HgBeTe2 (space group I-42d) by AFQMC on cohesion (with the RPA's size correction) -> AFQMC cohesive energy 2.539 eV per atom, ratio of the correlation contribution to the total cohesive energy 46 %
Mg2HgZnS4 (space group I-42m) by AFQMC on cohesion (with the RPA's size correction) -> AFQMC cohesive energy 3.289 eV per atom, ratio of the correlation contribution to the total cohesive energy 34 %
MgTeO4 (space group P2_1/c) by AFQMC on cohesion (with the RPA's size correction) -> AFQMC cohesive energy 4.269 eV per atom, ratio of the correlation contribution to the total cohesive energy 51 %
Cs2O2 (space group Immm) by AFQMC on cohesion (with the RPA's size correction) -> AFQMC cohesive energy 2.94 eV per atom, ratio of the correlation contribution to the total cohesive energy 64.6 %
CaB2C2 (space group I4/mcm) by AFQMC on cohesion (with the RPA's size correction) -> AFQMC cohesive energy 6.16 eV per atom, ratio of the correlation contribution to the total cohesive energy 27 %
chalcopyrite LiAlTe2 by AFQMC on cohesion (with the RPA's size correction) -> AFQMC cohesive energy 3.38 eV per atom, ratio of the correlation contribution to the total cohesive energy 36.6 %
Li2Cd2O3 (space group C2/m) by AFQMC on cohesion (with the RPA's size correction) -> AFQMC cohesive energy 3.49 eV per atom, ratio of the correlation contribution to the total cohesive energy 45 %
Ba3SrN2F2 (space group Cm) by AFQMC on cohesion (with the RPA's size correction) -> AFQMC cohesive energy 4.31 eV per atom, ratio of the correlation contribution to the total cohesive energy 44 %
BiMg2InO6 (space group R3) by AFQMC on cohesion (with the RPA's size correction) -> AFQMC cohesive energy 4.479 eV per atom, ratio of the correlation contribution to the total cohesive energy 46 %
ordered Mg0.5Hg0.5Te (space group R3m) by AFQMC on cohesion (with the RPA's size correction) -> AFQMC cohesive energy 2.37 eV per atom, ratio of the correlation contribution to the total cohesive energy 45.8 %
anti-Ruddlesden–Popper Ca4As2O (space group I4/mmm) by AFQMC on cohesion (with the RPA's size correction) -> AFQMC cohesive energy 4.145 eV per atom, ratio of the correlation contribution to the total cohesive energy 36 %
NaTl2InF6 (space group Fm-3m) by AFQMC on cohesion (with the RPA's size correction) -> AFQMC cohesive energy 3.863 eV per atom, ratio of the correlation contribution to the total cohesive energy 34 %